Simulation summary

Task: estimate the PET-MAD result for La1 Na1 S2 [Fd-3m] (temperature: 1200).
Answer: thermal expansion anisotropy (α_max − α_min along the cell axes) from 300 K to 1200 K in MD with a universal potential 0.0 ppm/K